Within PET-OMat-S (machine-learned potential), AgAu₄In₂Sn in #25 (remark: without LO-TO splitting) is found to have a highest phonon wavenumber at q = 0 (without LO–TO splitting) of 134 1/cm.
Li₂O₆SbTa in #146 was studied in revPBE, where its V/N equals 11.0 A^3/atom.